crystal & space group & case & functional & remark & result \\
\hline
tetragonal CuAuAgIn & I-4m2, no. 119 & 6 GPa & LDA & - & DOS near E_F (about ±0.4 eV) 0.241 states/eV per atom \\
CdZnS2 & P4/mmm & - & PET-OMAD-S (machine-learned potential) & - & second-order elastic constant C44 38.49 GPa; VRH Poisson's ratio 0.290; polycrystalline longitudinal sound velocity 4.972 km s⁻¹; transverse acoustic velocity v_T in polycrystalline form 2.705 km s⁻¹; Debye temperature Θ_D from the average sound velocity 343.1 K \\
hexagonal silica & P6322, no. 182 & - & r2SCAN+rVV10 & - & hole effective mass m_h* harmonically averaged over directions 1.688 m_0 \\
orthorhombic Hf4Ru3Co & Pmmm, no. 47 & (001) biaxial strain, ε = -1% & MS0 & - & DOS near E_F (about ±0.2 eV) 0.368 states/eV per atom; spin polarisation near the Fermi level 41.00 %; largest atomic spin magnetic moment 1.478 Bohr magnetons \\
triclinic C8H8OS2 & P-1, no. 2 & (001) biaxial strain, ε = +1% & GW (G0W0@r2SCAN) & - & calculated direct band gap 4.103 eV \\
cubic Mg6GeO8 & Fm-3m, no. 225 & - & MACE-MPA-0 (machine-learned potential) & - & lowest optical phonon frequency at Γ (imaginary shown as negative) 183.7 cm^-1 \\
orthorhombic Pd3Cu3Au2 & Cmmm, no. 65 & (001) biaxial strain, ε = +1% & WC & - & V/N 14.2 Å3/atom \\
Rb2SeI6 & Fm-3m & - & PET-MAD-S 1.6 (machine-learned potential) & - & B_0 11 GPa \\
hexagonal Hf4N2AsS & P-6m2, no. 187 & keeping the Hf4C2AsS lattice & MS-PBEl & - & optical reflectance for 589 nm light 56.14 %; refractive index n (λ = 589 nm) 3.265; imaginary refractive index (589 nm) 3.404; refractive index n (λ = 193 nm) 2.119; imaginary refractive index (193 nm) 1.600 \\
hexagonal TaCu3 & P63/mmc, no. 194 & - & vdW-DF-cx & - & DOS near E_F (about ±0.2 eV) 0.806 states/eV per atom \\
tetragonal Li2MnCl4 & I-42m, no. 121 & - & HSE & - & net spin moment 0.71 μ_B/atom \\
orthorhombic chlorogermane & Cmc21, no. 36 & - & r2SCAN+rVV10 & - & calculated bandgap 5.23 eV \\
rhombohedral Sn3Si4Ge7 & R3m, no. 160 & R3m configuration, 29% heteroatomic pairs & PET-OMat-S (machine-learned potential) & - & B_0 56 GPa \\
trigonal TiV3In2Si2 & P3m1, no. 156 & - & r²SCAN & - & formation energy from the elements -0.02 eV atom⁻¹ \\
Ba2FeTaO6 & P4/mmm & +1.6% biaxial strain in the (001) plane & GGA-PBEsol & not the ground state & DOS near E_F (about ±0.2 eV) 0.259 states/eV per atom; spin polarisation near the Fermi level -46.60 %; largest atomic spin magnetic moment 3.387 Bohr magnetons; E_strain 6.441 meV atom⁻¹; half-trace of the in-plane stress tensor (compression negative) 4.937 GPa \\
tetragonal RuMn2Al3 & P4/mmm, no. 123 & - & LDA & doubtful: it includes the strain energy of another functional's geometry & formation energy from the elements -0.33 eV atom⁻¹ \\
rhombohedral InPF6 & R-3, no. 148 & - & rSCAN & - & effective mass of electrons 0.75 m_0 \\
Ti2Mo2Ru & I4/mmm & -2.4% uniaxial strain along [100] & GGA-PBEsol & - & DOS near E_F (about ±0.2 eV) 0.482 states/eV per atom; E_strain 10.83 meV atom⁻¹; axial stress under uniaxial loading (tensile positive) -9.447 GPa \\
monoclinic C14H24N2NiO15P4 & C2/c, no. 15 & 4 GPa & HSE & - & calculated bandgap 3.90 eV \\
monoclinic C12H16CdN2S8 & C2/m, no. 12 & - & r2SCAN+D3(BJ)-ATM & doubtful & effective mass of electrons 1.78 m_0 \\
monoclinic HgSnZn2Te4 & C2/m, no. 12 & - & N12 & doubtful: it includes the strain energy of another functional's geometry & formation energy from the elements -0.13 eV atom⁻¹ \\
tetragonal Ru12AlSi3 & P4/mmm, no. 123 & - & r²SCAN & - & crystal density 10.27 g cm⁻³; average nearest-neighbor distance 2.643 Å; a 3.772 Å; length of lattice vector c 15.04 Å; average of the 12 shortest interatomic distances from the Ru site 2.665 Å \\
tetragonal Nb8Si & I4/mmm, no. 139 & - & HSE & - & V/N 17.3 Å3/atom \\
tetragonal Fe8Ag & I4/mmm, no. 139 & - & GGA-PBEsol & - & net spin moment 2.19 μ_B/atom \\